DFT results

## Ru on free-standing pristine 1L h-BN under +6% biaxial strain (tensile)
HSE06+rVV10 on r²SCAN+rVV10 geometries results
remark: the same calculation in r2SCAN+rVV10 missed its lab check
binding energy at the most stable site, relative to the free atom (positive = bound): 1.36 eV
ΔETS for atom permeation, referenced to the gas-phase atom: 1.95 eV

## the asymmetric 41.0° grain boundary (1 -11 7)/(3 -3 1) (Σ57) in bcc Mo
PBEsol results
remark: not checked against measurements
EGB: 2.23 J/m²

## underdense amorphous InGaZnO4 of density 5.53 g/cm³, O atom (bonded to 1 In, 1 Ga and 1 Zn; 3.21 Å from the defect) at interstitial H (charge +1; as a hydroxyl; nearest metals Zn at 2.4 Å, Ga at 2.6 Å, Ga at 2.6 Å, In at 3.1 Å and Zn at 3.2 Å)
r2SCAN results
remark: such values missed their lab check; a learned potential made the glass
¹⁷O quadrupole coupling constant (C_Q): 5.93 MHz
asymmetry parameter of the nuclear quadrupole interaction: 0.34

## amorphous In-Ga-Zn oxide (In:Ga:Zn = 3:1:2), In atom (bonded to 5 O; 2.85 Å from the defect) at interstitial H (charge +1; as a hydroxyl; nearest metals Zn at 2.3 Å, Zn at 2.4 Å, In at 2.6 Å, In at 2.6 Å and In at 2.8 Å)
HSE06 on r²SCAN geometries results
remark: such values missed their lab check, which had only other elements; a learned potential made the glass
¹¹⁵In quadrupolar coupling constant C_Q: 219 MHz

## glassy Ga2O3, O atom (bonded to 4 Ga at 1.82 to 2.28 Å), defect-free, quenched sample 2
HSE06 on r²SCAN geometries results
remark: such values missed their lab check; a learned potential made the glass
¹⁷O quadrupole coupling constant (C_Q): 2.72 MHz

## reaction of adsorbed AlI with adsorbed H to give adsorbed Al and adsorbed HI on the Al/Ni-terminated (110) surface of NiAl
harmonic transition-state theory on RPBE//rev-vdW-DF2 results
remark: only an estimate, as no saddle converged
log10 of the forward rate constant in site⁻¹ s⁻¹ at 200 °C and unit coverages: -9.8
log10 of the forward rate constant in site⁻¹ s⁻¹ at 300 °C and unit coverages: -5.6
log10 of the forward rate constant in site⁻¹ s⁻¹ at 400 °C and unit coverages: -2.7
log10 of the backward rate constant in site⁻¹ s⁻¹ at 300 °C and unit coverages: 11.7

## C2H6(ads) on HfSi(210) (Si-term., b < c < a)
detailed balance with unit sticking on r²SCAN+rVV10//rev-vdW-DF2 results
remark: the same calculation in rev-vdW-DF2 missed its lab check on binding energies
log10 of the desorption rate constant in s⁻¹ at 200 °C: 10.2
log10 of the desorption rate constant in s⁻¹ at 300 °C: 11.0
log10 of the desorption rate constant in s⁻¹ at 400 °C: 11.4

## the gas-phase ion-pair formation e⁻ + V(SH)3 → V(SH)2⁺ + SH⁻ + e⁻
B2GP-PLYP-D3(BJ)//ωB97X-D3(BJ) results
remark: not checked against measurements; spin-contaminated
thermochemical threshold at 0 K: 8.76 eV

## m-hafnium dioxide, Al on the Hf site, charge +1, spin 1, about C1 symmetry, nucleus: Hf with 7 O at 2.03 to 2.25 Å, 2.25 Å from the atom with the most spin
PBEsol on HSE06 geometries results
remark: a lower, rearranged state exists
N↑ − N↓ in the atom's Voronoi cell: -0.016 electrons

## Ru(CH2CHCHCH2)(PhEt) adsorbed on Ru(0001) precovered with 3.8 NH per nm², 1.59 nm² cell, PhEt: ethylbenzene
r²SCAN+rVV10//rev-vdW-DF2 results
remark: the same calculation in rev-vdW-DF2 missed its lab check on clean surfaces
adsorbate binding energy (negative = attractive): -2.51 eV
E_ads − E_ads(clean surface), positive if weaker: 1.41 eV

## the I2 stacking fault on (0001) in a random hcp Ru0.917W0.083 alloy, without segregation
r2SCAN results
remark: rough
dilation normal to the fault plane: 0.08 Å

## one Ag atom on a suspended 1H-MoS2 monolayer having a single upper-face S vacancy, with 2% biaxial tensile strain
rev-vdW-DF2 on r²SCAN+rVV10 geometries results
remark: not checked against measurements
crossing barrier from the upper face to the lower face, with the landed adatom as initial state: 5.02 eV
permeation barrier through the sheet from the lower side, relative to the adsorption site where the atom lands: 3.54 eV

## ruthenium monosilicide in No. 221, in tension along [110], other stresses relaxed
PBEsol results
remark: not checked against measurements; in r2SCAN an instability sets in before the peak
nominal tensile strain at the stress maximum: 25 %

## gaseous SiMe3(NH2), name: aminotrimethylsilane
CCSD(T)//ωB97X-D3(BJ) results
remark: not checked against measurements
vertical ionization potential: 9.38 eV
adiabatic ionization potential: 8.87 eV

## C at the coincidence interface of Ru(0001) with two sheets of graphene, substituting on the most open Ru site, one solute atom per 0.82 nm², matched at 13:16 surface cells, rotated by 13.9°, graphene strained by -1% and -1%
r²SCAN+rVV10 results
remark: not checked against measurements; an idealized interface, with no sites tried inside the graphene; the solute relaxes over 1 Å off that site
segregation energy with respect to the interstitial solute in bulk Ru (negative if bound): 0.05 eV

## gaseous SiMe2(OH), name: hydroxodimethylsilicon
ωB97M-V//ωB97X-D3(BJ) results
Si 3p AO contribution to the excess-electron MO (optimized anion): 53 %
Si 3s AO contribution to the excess-electron MO (optimized anion): 21 %
H 1s AO contribution to the excess-electron MO (optimized anion): 7 %
O 2p AO contribution to the excess-electron MO (optimized anion): 6 %
C 2p AO contribution to the excess-electron MO (optimized anion): 5 %
fraction of the relaxed anion's excess-electron orbital outside the occupied free-atom shells: 6 %